First-principles data

According to r2SCAN, the (10-10) surface of Ni$_2$Ga$_2$Ge (P-3m1) (spin-paired calculation) has a surface energy of 1.04 J/m2.